Calculated properties

Crystal & Space group & Method & Remark & Bulk over shear modulus & Longitudinal sound speed [km/s] & Transverse sound speed [km/s] & Mean sound speed [km/s] & Debye temperature [K] & Minimum lattice thermal conductivity [W/(m K)] \\
\hline
In5Sc4Ca & P4/mmm & r2SCAN meta-GGA & metallic, and in good metals electrons carry most of the heat & 2.54 & 4.09 & 2.08 & 2.33 & 242 & 0.56 \\
Mo2WSi6 & C222 & r2SCAN meta-GGA & - & 1.37 & 7.71 & 4.69 & 5.18 & 651 & 1.7 \\
Ag2PdMg3Y3 & P-62m & r2SCAN meta-GGA & metallic, and in good metals electrons carry most of the heat & 3.66 & 4.10 & 1.83 & 2.07 & 217 & 0.54 \\
IrScBa2O6 & Fm-3m & r2SCAN meta-GGA & - & 1.77 & 6.21 & 3.52 & 3.92 & 489 & 1.3 \\